{"formula": "C occupying an interstitial site at the coincidence boundary between Al₃Sc(111) and N-terminated TiN(111)", "case": "one solute atom per 0.87 nm², with TiN strained -3.4% and -3.4% to fit a 1:4 surface-cell match at 0° rotation", "xc": "PBEsol", "remark": "not checked against measurements; an idealized interface, with no sites tried inside the TiN", "segregation energy from an interstitial site in bulk Al3Sc (negative if bound) (most stable site) [eV]": 0.11}
{"formula": "interstitial C at the Σ3 (112)[1-10] symmetric tilt grain boundary in L12 Al3Sc", "case": "solute concentration at the boundary of 1 atom/1.64 nm²", "xc": "r2SCAN", "remark": "not checked against measurements", "segregation energy from an interstitial site in bulk Al3Sc (negative if bound) (most stable site) [eV]": -0.79}
{"formula": "Al₃Sc(111) / TaN(0001) (WC type, N-terminated) coincidence interface containing interstitial C", "case": "ground-state interstitial site, one solute per 0.87 nm² of interface, 1:4 surface-cell match, rotation angle 0°, TaN under -1.6% and -1.6% in-plane strain", "xc": "r2SCAN", "remark": "not checked against measurements; an idealized interface, with no sites tried inside the TaN", "segregation energy from an interstitial site in bulk Al3Sc (negative if bound) [eV]": 0.23}